First-principles data

We ran r²SCAN on Al-substituting S at the [001] symmetric tilt Σ5 (310) grain boundary in CsCl-type NiAl (X_Al substitutional at the GB, distance to GB plane 1.3 Å, one X atom per 0.78 nm²) (remark: not checked against measurements) and found that its E<sub>seg</sub> vs. substitutional solute in bulk NiAl (E<sub>seg</sub> < 0: segregation favored) is -1.66 eV.